First-principles data

At the r2SCAN+rVV10 level, Ti/Zn(0001) (single adatom) (remark: functionals disagree on its spin) shows a nearest-neighbor Zn distance at the lowest-energy site of 2.42 Å, a h_ad at the global-minimum site (zero at the clean surface's outermost atom) of 1.70 Å, a QTAIM (Bader) charge at the minimum-energy site of 0.95 e and an abs(μ_spin) on the adatom (Hirshfeld, lowest site) of 1.48 μ_B. At the r2SCAN ΔSCF on r2SCAN+rVV10 geometries level, a surface Ru atom (bonded to O and 9 Ru, and to O of the adsorbate; 1.1 Å below the adsorbate-free surface's top heavy atom) beside intact adsorbed Si(nPr)(OMe)3 on O(2×2)/Ru(0001) surface with hcp-site O at 1/4 ML coverage (surface coverage 0.57 nm⁻²) (remark: its lab check passed, but had no case like this) shows a Ru 3d5/2 core-level binding energy (CLBE, Fermi-level reference, aligned to one measured peak) of 280.18 eV, a Ru 3d5/2 core-level shift with respect to the substrate line of 0.18 eV, an initial-state contribution to the Ru 3d5/2 core-level shift relative to the substrate peak of 0.23 eV and a final-state component of the Ru 3d5/2 CLS (referenced to the substrate line) of -0.05 eV. At the rev-vdW-DF2 level, the decomposition of Si₃H₈* to SiH₃SiH₂SiH₂* + H* over Co/Si-terminated CoSi(100) in the presence of preadsorbed atomic chlorine (8.5 atoms/nm²) (surface cell area 1.17 nm²) (remark: this method missed its lab check on clean surfaces' barriers; the surface itself rearranges; it may split as it lands; the layer rearranges into a higher form than its reference, and a lower one may exist) shows an activation energy from the adsorbed reactant of 0.95 eV. According to harmonic transition-state theory on r2SCAN+rVV10//rev-vdW-DF2, the reaction Ir(MeCp)(chd)* → Ir(chd)* + (MeCp)* on Ir(211) precovered with 7.7 NH per nm² (1.82 nm² cell, chd: 1,3-cyclohexadiene) (remark: the same calculation in rev-vdW-DF2 missed its lab check on clean surfaces' barriers; an adsorbate's ring lies on the surface, and has nearly left its metal; the barrier may be far too high, as the path may not begin at the reactant's lowest pose; may be too fast, as any rise to the separated fragments isn't counted) has a log₁₀ of the forward rate constant k_f (s⁻¹) at 200 °C of 7.2, a log₁₀ of the forward rate constant k_f (s⁻¹) at 300 °C of 8.2 and a log₁₀ of the forward rate constant k_f (s⁻¹) at 400 °C of 8.9. According to TASK on r2SCAN geometries, MgZnO2 (Pmc21) with Nb on 3.12% of the Mg sites (6.6×10²⁰ cm⁻³) (ordered alloy, periodic array of neutral dopants, at the undoped r2SCAN lattice, no spin-orbit coupling) (remark: not checked against measurements) has a projection of the CBM state onto Nb of 1.2 % and a minority-spin CBM minus majority-spin CBM of 0.057 eV. At the r2SCAN with semicore states level, an In atom (bonded to 5 O at 2.11 to 2.33 Å) in amorphous In-Ga-Zn oxide (In:Ga:Zn = 10:1:1) (defect-free, quenched sample 6) (remark: such values missed their lab check, which had only other elements; a learned potential made the glass; the sign means little, as η is near 1) shows a C_Q(¹¹⁵In) of 191 MHz. At the RPBE on r2SCAN geometries level, diffusion of interstitial cadmium in zirconium carbide (ZrC) [Fm3̄m] (remark: not checked against measurements) shows a migration energy for three-dimensional diffusion of 3.05 eV, a solution energy at the highest saddle point, relative to bulk Cd of 10.79 eV, an energy cost of the true interstitial over the most stable form, where it replaces a host atom on its site of 1.97 eV and a migration barrier for purely interstitial diffusion, without occupying a host lattice site of 1.08 eV. At the DFT (r2SCAN) level, In at the Mo(110)/TiN(001) coincidence interface (interfacial solute density of one atom per 0.84 nm², 12:10 surface cells in coincidence at 26.2°, TiN side strained by -1.9% and -4.1%) (remark: this method missed its lab check; an idealized interface, with no sites tried inside the TiN; the fracture surfaces are metastable) shows an effect of solute on work of separation, per solute atom, Rice-Wang (positive = cohesion-enhancing, negative = embrittling), Mo-side fracture surface carrying the solute of -2.05 eV and a segregation-induced change in ideal work of fracture per unit area, solute ending up on the Mo fracture surface of -0.39 J/m². At the HSE06+D3(BJ) level, Mo on Al's site near the interface of amorphous Al2O3 on monolayer MoS2 (2.3 Å into the amorphous Al2O3 from interface 1, at a site bonded to 4 O) (remark: one site in one model; includes a wider rearrangement of the stack; not converged with the cell's size; this method missed its lab check) shows an effective Hubbard correlation energy U of the defect at charge +2 of 0.48 eV and an effective Hubbard correlation energy U of the defect at charge +1 of 1.50 eV. According to rev-vdW-DF2, 5-layer WSe₂ with AbA BcB CaC AcA BaB stacking (stacking order: bottom → top, anions: uppercase) (remark: not checked against measurements; sensitive to the choice of valence shells) has an E_b per interface of 22.64 meV Å⁻². According to hybrid DFT (HSE06), the O interstitial at SiO₂/polar GaN interfaces (6.2 Å into the amorphous SiO2 from interface 1, the Ga face, (0001), of GaN against SiO2, bonded to 1 O + 1 Si at charge +1, bonded to 1 Ga + 1 Si at charge -2) (remark: one site in one model; its depth differs with its charge; this method missed its lab check) has a defect level above the GaN VBM for a change of charge from -1 to -2 with atoms frozen in the initial-state geometry of 4.01 eV, a reorganisation energy released in charge state -2 after vertical charge transition from -1 of 1.38 eV, a defect level above the GaN VBM for a change of charge from -2 to -1 with atoms frozen in the initial-state geometry of 1.55 eV, a reorganisation energy released in charge state -1 after vertical charge transition from -2 of 1.08 eV and an offset ΔQ of the potential energy minima in the configuration coordinate diagram, -1/-2 of 2.2 amu^½ Å. According to r2SCAN + one-dimensional multiphonon theory with HSE06 coupling, the magnesium–vacancy pair (Va_C–Mg_C) in cubic diamond (carbon) (overall spin moment 1 μB when the defect charge is +1, 0 μB when it is 0) (remark: the spin is unsure; may be a broken-symmetry spin state; such values missed their lab check badly, and real capture can be far faster) has a direct nonradiative multiphonon hole capture cross section at T = 300 K, initial charge state 0 of 2.3e-16 cm². At the G0W0@ωB97X-D3(BJ)//ωB97X-D3(BJ) level, gaseous PGMEA (name: 1-methoxy-2-propyl acetate) shows a negative of the energy of occupied level 7 relative to vacuum, counted from the highest, degenerate levels grouped of 13.4 eV, a negative of the energy of occupied level 8 relative to vacuum, counted from the highest, degenerate levels grouped of 13.7 eV, a negative of the energy of occupied level 9 relative to vacuum, counted from the highest, degenerate levels grouped of 14.1 eV, a negative of the energy of occupied level 10 relative to vacuum, counted from the highest, degenerate levels grouped of 14.6 eV, a negative of the energy of occupied level 11 relative to vacuum, counted from the highest, degenerate levels grouped of 15.0 eV and a negative of the energy of occupied level 12 relative to vacuum, counted from the highest, degenerate levels grouped of 15.7 eV. At the HSE06//r2SCAN+rVV10 level, the reaction OH(surface) + 1/2 Br2(g) → Br(surface) + 1/2 O2(g) + 1/2 H2(g) on tetragonal SrTiO₃(001), SrO-ended, hydroxylated and restructured, bearing OH bridged between two Sr as well as lattice OH, with 6.6 OH nm⁻² replaced by Br (1.21 nm² surface cell) (remark: not checked against measurements; a rebuilt layer, which a real surface needn't reach) shows a ΔE_r averaged over coverage from 0 to this value of 1.33 eV. According to r2SCAN+rVV10, a freestanding (111)-oriented cubic Fm-3m HfO₂ thin film with a thickness of 5 cation layers (H₂O adsorbed on both faces, 2 per 44 Å² on each) (remark: not checked against measurements; the film left that phase as it relaxed, and what it became depends on the search; sensitive to the arrangement of H) has an absolute difference in E_vac between the top and bottom surfaces of 0.93 eV. At the HSE06 ΔSCF on r2SCAN+rVV10 geometries level, a surface O atom (bonded to 2 La, and to Si of the adsorbate; accepting an H bond from O; level with the adsorbate-free surface's top heavy atom) beside the adsorbed product of the step O-H* + SiH3(NiPr2) → O-SiH3* + HNiPr2 on hydroxylated (0001) slab of hexagonal La₂O₃ (OH coverage: 10.0 nm⁻²) (surface coverage 0.83 nm⁻²) (remark: its lab check passed, but had no case like this; one of several forms of this termination; the surface is metastable, as it has a lower form; the product may have lower forms; a little less sure, as it converged slowly) shows an O 1s BE (vs. E_vac of the adsorbate-free surface, one-point calibration to experiment) of 534.13 eV.